Task: estimate the r²SCAN result for Ti6NbAl5 (Cmmm) ((010) biaxial strain, ε = +1.6%).
Answer: electronic density of states near the Fermi level (within about 0.4 eV) 0.802 states/eV per atom, strain energy per atom 6.386 meV per atom and average in-plane normal stress (+ tensile, − compressive) 3.763 GPa

Q: What does rSCAN give for In4NP2Sb (P3m1) (ordering with P3m1 symmetry, 40% of pairs unlike)?
A: The electronic density of states near the Fermi level (within about 0.4 eV) is 0.102 states/eV per atom.